Relaxed structures from a DFT study of TaCl5 adsorbed on bare Pd(111)

They can include metastable forms and reference structures, such as a clean host or a free molecule. Learned potentials proposed many of the starting structures, and made any amorphous part.

A slab (Cl5Pd64Ta), relaxed in r2SCAN+rVV10 with the first 32 atoms held:
70
Lattice="11.0037 0 0 -5.5019 9.5295 0 0 0 28" pbc="T T F"
Pd 0 1.589 5
Pd 2.751 1.589 5
Pd 5.503 1.589 5
Pd 8.254 1.589 5
Pd -1.375 3.971 5
Pd 1.375 3.971 5
Pd 4.127 3.971 5
Pd 6.878 3.971 5
Pd -2.751 6.354 5
Pd 0 6.354 5
Pd 2.751 6.354 5
Pd 5.503 6.354 5
Pd -4.127 8.736 5
Pd -1.375 8.736 5
Pd 1.375 8.736 5
Pd 4.127 8.736 5
Pd 1.375 0.794 7.246
Pd 4.127 0.794 7.246
Pd 6.878 0.794 7.246
Pd 9.629 0.794 7.246
Pd 0 3.177 7.246
Pd 2.751 3.177 7.246
Pd 5.503 3.177 7.246
Pd 8.254 3.177 7.246
Pd -1.375 5.559 7.246
Pd 1.375 5.559 7.246
Pd 4.127 5.559 7.246
Pd 6.878 5.559 7.246
Pd -2.751 7.942 7.246
Pd 0 7.942 7.246
Pd 2.751 7.942 7.246
Pd 5.503 7.942 7.246
Pd 11.002 0.002 9.463
Pd -1.373 2.402 9.513
Pd 1.387 2.385 9.483
Pd 4.136 2.379 9.464
Pd 6.885 2.378 9.468
Pd 0.026 4.746 9.504
Pd -2.734 4.761 9.481
Pd 2.755 4.765 9.503
Pd 5.51 4.759 9.466
Pd -4.121 7.141 9.473
Pd -1.361 7.139 9.47
Pd 1.404 7.134 9.502
Pd 4.13 7.137 9.483
Pd -2.741 9.528 9.477
Pd 0.009 9.517 9.479
Pd 2.734 9.518 9.514
Pd 0.015 1.552 11.723
Pd 2.771 1.565 11.729
Pd 5.517 1.591 11.717
Pd 8.269 1.582 11.733
Pd 4.176 3.943 11.714
Pd 6.882 3.959 11.72
Pd 0.01 6.34 11.735
Pd 5.534 6.348 11.729
Pd -2.756 6.36 11.723
Pd -4.107 8.725 11.726
Pd -1.384 8.734 11.729
Pd 4.168 8.743 11.724
Pd -1.397 3.955 11.802
Pd 1.376 3.951 11.825
Pd 2.774 6.361 11.827
Pd 1.384 8.766 11.795
Ta 1.189 5.658 13.949
Cl 0.599 8.059 14.008
Cl -1.122 4.801 14.052
Cl 1.956 3.374 14.166
Cl 3.503 6.331 14.18
Cl 0.977 5.782 16.271

A slab (Cl5Pd64Ta), relaxed in r2SCAN+rVV10 with the first 32 atoms held:
70
Lattice="11.0037 0 0 -5.5019 9.5295 0 0 0 28" pbc="T T F"
Pd 0 1.589 5
Pd 2.751 1.589 5
Pd 5.503 1.589 5
Pd 8.254 1.589 5
Pd -1.375 3.971 5
Pd 1.375 3.971 5
Pd 4.127 3.971 5
Pd 6.878 3.971 5
Pd -2.751 6.354 5
Pd 0 6.354 5
Pd 2.751 6.354 5
Pd 5.503 6.354 5
Pd -4.127 8.736 5
Pd -1.375 8.736 5
Pd 1.375 8.736 5
Pd 4.127 8.736 5
Pd 1.375 0.794 7.246
Pd 4.127 0.794 7.246
Pd 6.878 0.794 7.246
Pd 9.629 0.794 7.246
Pd 0 3.177 7.246
Pd 2.751 3.177 7.246
Pd 5.503 3.177 7.246
Pd 8.254 3.177 7.246
Pd -1.375 5.559 7.246
Pd 1.375 5.559 7.246
Pd 4.127 5.559 7.246
Pd 6.878 5.559 7.246
Pd -2.751 7.942 7.246
Pd 0 7.942 7.246
Pd 2.751 7.942 7.246
Pd 5.503 7.942 7.246
Pd 2.741 0.006 9.526
Pd -1.373 2.381 9.46
Pd 1.393 2.377 9.479
Pd 4.136 2.358 9.511
Pd 6.866 2.371 9.5
Pd -2.746 4.781 9.501
Pd 0.016 4.758 9.475
Pd 2.767 4.755 9.471
Pd 5.511 4.761 9.467
Pd -1.361 7.147 9.475
Pd 1.386 7.142 9.469
Pd 4.144 7.139 9.471
Pd -4.099 7.152 9.513
Pd -5.488 9.518 9.48
Pd 0.008 9.519 9.475
Pd 2.766 9.52 9.475
Pd -0.008 1.596 11.704
Pd 8.291 1.581 11.729
Pd -1.348 3.943 11.729
Pd 1.39 3.976 11.731
Pd 4.166 3.978 11.722
Pd 6.909 3.954 11.726
Pd 0.048 6.336 11.726
Pd 2.775 6.342 11.715
Pd 5.517 6.317 11.723
Pd -1.351 8.723 11.75
Pd 1.415 8.705 11.726
Pd 4.131 8.725 11.731
Pd 2.771 1.594 11.827
Pd 5.567 1.558 11.8
Pd -2.69 6.312 11.802
Pd -4.12 8.717 11.829
Ta -2.558 9.426 13.952
Cl 5.258 0.729 14.066
Cl -2.086 7.011 14.06
Cl 2.238 2.213 14.162
Cl -4.908 8.842 14.165
Cl -2.373 9.321 16.276

A slab (Cl5Pd64Ta), relaxed in r2SCAN+rVV10 with the first 32 atoms held:
70
Lattice="11.0037 0 0 -5.5019 9.5295 0 0 0 28" pbc="T T F"
Pd 0 1.589 5
Pd 2.751 1.589 5
Pd 5.503 1.589 5
Pd 8.254 1.589 5
Pd -1.375 3.971 5
Pd 1.375 3.971 5
Pd 4.127 3.971 5
Pd 6.878 3.971 5
Pd -2.751 6.354 5
Pd 0 6.354 5
Pd 2.751 6.354 5
Pd 5.503 6.354 5
Pd -4.127 8.736 5
Pd -1.375 8.736 5
Pd 1.375 8.736 5
Pd 4.127 8.736 5
Pd 1.375 0.794 7.246
Pd 4.127 0.794 7.246
Pd 6.878 0.794 7.246
Pd 9.629 0.794 7.246
Pd 0 3.177 7.246
Pd 2.751 3.177 7.246
Pd 5.503 3.177 7.246
Pd 8.254 3.177 7.246
Pd -1.375 5.559 7.246
Pd 1.375 5.559 7.246
Pd 4.127 5.559 7.246
Pd 6.878 5.559 7.246
Pd -2.751 7.942 7.246
Pd 0 7.942 7.246
Pd 2.751 7.942 7.246
Pd 5.503 7.942 7.246
Pd 2.759 -0.001 9.471
Pd 11.002 0.001 9.463
Pd -1.374 2.403 9.513
Pd 1.386 2.385 9.483
Pd 4.136 2.379 9.467
Pd 6.885 2.378 9.468
Pd 0.026 4.748 9.502
Pd -2.736 4.765 9.478
Pd 2.753 4.761 9.504
Pd 5.51 4.76 9.464
Pd -4.118 7.139 9.479
Pd -1.361 7.14 9.47
Pd 1.405 7.135 9.504
Pd 4.131 7.136 9.483
Pd 0.013 9.517 9.482
Pd 2.736 9.518 9.511
Pd 0.015 1.547 11.724
Pd 2.773 1.564 11.728
Pd 5.514 1.59 11.721
Pd 8.266 1.577 11.732
Pd 4.175 3.942 11.715
Pd 6.883 3.955 11.717
Pd 5.532 6.349 11.729
Pd -2.753 6.362 11.733
Pd 0.019 6.356 11.733
Pd -4.107 8.725 11.727
Pd -1.383 8.738 11.722
Pd 4.165 8.741 11.723
Pd -1.397 3.944 11.79
Pd 1.382 3.945 11.828
Pd 2.767 6.363 11.825
Pd 1.378 8.762 11.803
Ta 1.197 5.679 13.949
Cl -1.201 5.056 13.986
Cl 0.84 8.114 14.063
Cl 1.697 3.321 14.185
Cl 3.569 6.088 14.163
Cl 0.978 5.8 16.27

A slab (Cl5Pd64Ta), relaxed in r2SCAN+rVV10 with the first 32 atoms held:
70
Lattice="11.0037 0 0 -5.5019 9.5295 0 0 0 28" pbc="T T F"
Pd 0 1.589 5
Pd 2.751 1.589 5
Pd 5.503 1.589 5
Pd 8.254 1.589 5
Pd -1.375 3.971 5
Pd 1.375 3.971 5
Pd 4.127 3.971 5
Pd 6.878 3.971 5
Pd -2.751 6.354 5
Pd 0 6.354 5
Pd 2.751 6.354 5
Pd 5.503 6.354 5
Pd -4.127 8.736 5
Pd -1.375 8.736 5
Pd 1.375 8.736 5
Pd 4.127 8.736 5
Pd 1.375 0.794 7.246
Pd 4.127 0.794 7.246
Pd 6.878 0.794 7.246
Pd 9.629 0.794 7.246
Pd 0 3.177 7.246
Pd 2.751 3.177 7.246
Pd 5.503 3.177 7.246
Pd 8.254 3.177 7.246
Pd -1.375 5.559 7.246
Pd 1.375 5.559 7.246
Pd 4.127 5.559 7.246
Pd 6.878 5.559 7.246
Pd -2.751 7.942 7.246
Pd 0 7.942 7.246
Pd 2.751 7.942 7.246
Pd 5.503 7.942 7.246
Pd -0.002 0.005 9.467
Pd 2.755 0.006 9.468
Pd -1.379 2.386 9.49
Pd 1.38 2.392 9.501
Pd 4.136 2.377 9.47
Pd 6.881 2.384 9.469
Pd 0.011 4.737 9.518
Pd -2.724 4.762 9.523
Pd 2.751 4.754 9.479
Pd 5.51 4.759 9.473
Pd -4.108 7.136 9.493
Pd -1.378 7.145 9.462
Pd 1.385 7.14 9.465
Pd 4.141 7.143 9.463
Pd 0.017 9.516 9.498
Pd 2.734 9.517 9.51
Pd 0.008 1.557 11.729
Pd 2.767 1.581 11.73
Pd 5.512 1.581 11.725
Pd 8.249 1.565 11.722
Pd 4.159 3.962 11.723
Pd 6.871 3.953 11.727
Pd -0.013 6.372 11.689
Pd 2.807 6.353 11.7
Pd 5.512 6.35 11.732
Pd 4.151 8.728 11.729
Pd -4.132 8.752 11.725
Pd -1.386 8.767 11.718
Pd 1.398 3.976 11.847
Pd -2.772 6.383 11.779
Pd 1.387 8.694 11.84
Pd -1.367 3.969 11.86
Ta -0.08 5.324 13.97
Cl 1.054 7.555 14.039
Cl -2.256 6.445 14.105
Cl -1.213 3.219 14.208
Cl 2.053 4.229 14.187
Cl -0.088 5.549 16.297

A slab (Cl5Pd64Ta), relaxed in rev-vdW-DF2 with the first 32 atoms held:
70
Lattice="11.0752 0 0 -5.5376 9.5914 0 0 0 28.182" pbc="T T F"
Pd 0 1.599 5.033
Pd 2.769 1.599 5.033
Pd 5.539 1.599 5.033
Pd 8.308 1.599 5.033
Pd -1.384 3.997 5.033
Pd 1.384 3.997 5.033
Pd 4.154 3.997 5.033
Pd 6.923 3.997 5.033
Pd -2.769 6.395 5.033
Pd 0 6.395 5.033
Pd 2.769 6.395 5.033
Pd 5.539 6.395 5.033
Pd -4.154 8.793 5.033
Pd -1.384 8.793 5.033
Pd 1.384 8.793 5.033
Pd 4.154 8.793 5.033
Pd 1.384 0.799 7.293
Pd 4.154 0.799 7.293
Pd 6.923 0.799 7.293
Pd 9.692 0.799 7.293
Pd 0 3.198 7.293
Pd 2.769 3.198 7.293
Pd 5.539 3.198 7.293
Pd 8.308 3.198 7.293
Pd -1.384 5.595 7.293
Pd 1.384 5.595 7.293
Pd 4.154 5.595 7.293
Pd 6.923 5.595 7.293
Pd -2.769 7.994 7.293
Pd 0 7.994 7.293
Pd 2.769 7.994 7.293
Pd 5.539 7.994 7.293
Pd 2.772 0.001 9.533
Pd 11.069 0.004 9.525
Pd 1.39 2.404 9.544
Pd 4.157 2.397 9.525
Pd 6.925 2.397 9.528
Pd -2.757 4.796 9.54
Pd 5.541 4.794 9.525
Pd -4.152 7.191 9.533
Pd -1.375 7.189 9.528
Pd 4.151 7.187 9.543
Pd 0.006 9.582 9.54
Pd -1.387 2.42 9.572
Pd 0.02 4.781 9.564
Pd 2.766 4.798 9.563
Pd 1.408 7.184 9.563
Pd 2.749 9.584 9.572
Pd 0.004 1.569 11.794
Pd 2.78 1.58 11.797
Pd 5.543 1.605 11.79
Pd 8.31 1.597 11.804
Pd 4.192 3.975 11.783
Pd 6.919 3.99 11.79
Pd -2.779 6.407 11.794
Pd 0.008 6.391 11.805
Pd 5.56 6.394 11.797
Pd -4.144 8.788 11.799
Pd -1.4 8.795 11.794
Pd 4.181 8.805 11.794
Pd -1.411 3.99 11.874
Pd 1.382 3.98 11.906
Pd 2.783 6.406 11.906
Pd 1.377 8.82 11.874
Ta 1.186 5.712 14.05
Cl -1.152 4.91 14.132
Cl 0.715 8.138 14.133
Cl 1.867 3.394 14.276
Cl 3.534 6.278 14.276
Cl 0.962 5.841 16.377

A slab (Cl5Pd64Ta), relaxed in vdW-DF2 with the first 32 atoms held:
70
Lattice="11.5682 0 0 -5.7841 10.0183 0 0 0 29.4364" pbc="T T F"
Pd 0 1.671 5.257
Pd 2.892 1.671 5.257
Pd 5.785 1.671 5.257
Pd 8.677 1.671 5.257
Pd -1.446 4.175 5.257
Pd 1.445 4.175 5.257
Pd 4.339 4.175 5.257
Pd 7.231 4.175 5.257
Pd -2.892 6.68 5.257
Pd 0 6.68 5.257
Pd 2.892 6.68 5.257
Pd 5.785 6.68 5.257
Pd -4.339 9.184 5.257
Pd -1.446 9.184 5.257
Pd 1.445 9.184 5.257
Pd 4.339 9.184 5.257
Pd 1.445 0.835 7.618
Pd 4.339 0.835 7.618
Pd 7.231 0.835 7.618
Pd 10.123 0.835 7.618
Pd 0 3.34 7.618
Pd 2.892 3.34 7.618
Pd 5.785 3.34 7.618
Pd 8.677 3.34 7.618
Pd -1.446 5.844 7.618
Pd 1.445 5.844 7.618
Pd 4.339 5.844 7.618
Pd 7.231 5.844 7.618
Pd -2.892 8.349 7.618
Pd 0 8.349 7.618
Pd 2.892 8.349 7.618
Pd 5.785 8.349 7.618
Pd 11.56 0.005 9.942
Pd 4.344 2.502 9.939
Pd 7.236 2.502 9.947
Pd 5.79 5.007 9.939
Pd -4.332 7.511 9.947
Pd -2.887 10.017 9.945
Pd -1.448 2.53 9.996
Pd 1.452 2.516 9.967
Pd -2.874 5.008 9.956
Pd 0.028 4.992 9.999
Pd 2.887 5.012 10.001
Pd -1.423 7.502 9.95
Pd 1.476 7.499 9.999
Pd 4.332 7.503 9.967
Pd 0.012 10.004 9.958
Pd 2.87 10.008 9.997
Pd 0.011 1.634 12.31
Pd 2.909 1.647 12.302
Pd 5.793 1.675 12.306
Pd 8.688 1.664 12.326
Pd 4.394 4.143 12.29
Pd 7.231 4.164 12.305
Pd -2.905 6.698 12.299
Pd 5.813 6.677 12.302
Pd -4.326 9.178 12.315
Pd -1.468 9.188 12.296
Pd 4.375 9.193 12.31
Pd -1.479 4.156 12.39
Pd 0.034 6.666 12.355
Pd 1.444 9.221 12.395
Pd 1.453 4.164 12.46
Pd 2.904 6.68 12.46
Ta 1.212 5.993 14.737
Cl -1.191 5.253 14.773
Cl 0.741 8.461 14.787
Cl 1.836 3.63 14.982
Cl 3.593 6.538 14.978
Cl 0.97 6.136 17.101
